Computed values

Calculations on Sn substituting for Mg in Mg2ZnO3 in P-3m1 (under +1.2% of biaxial strain in the (0001) plane ({111} on the underlying cubic axes), 1 in 8) with PBE0@PBE (remark: doubtful) yield a calculated widest gap near the Fermi level of 2.488 eV.